Task: estimate the HSE06+D3(BJ) result for C<sub>5</sub>H<sub>10</sub>CdN<sub>4</sub>O<sub>4</sub>S<sub>2</sub> (space group P2<sub>1</sub>2<sub>1</sub>2<sub>1</sub>) (pressure: 4 GPa).
Answer: theoretical direct gap E<sub>g</sub>,dir 5.317 eV

Task: estimate the HLE16 result for MgZnHg<sub>4</sub>Te<sub>6</sub> (space group Cm).
Answer: theoretical direct gap E<sub>g</sub>,dir 0.600 eV